Calculated properties

We ran DD-RSH-CAM+SOC on Cd3Se2Te [Imm2] and found that its theoretical width of the largest electronic gap close to EF is 1.457 eV and its theoretical electronic gap between occupied and empty levels is 1.457 eV. When a neutral In vacancy (V_In) in Pd2InO4 [I41/a] (calculated in a cell of 28 atoms) is calculated with r2SCAN+SOC, the density of states within about 0.4 eV of the Fermi energy is 0.591 states/eV per atom.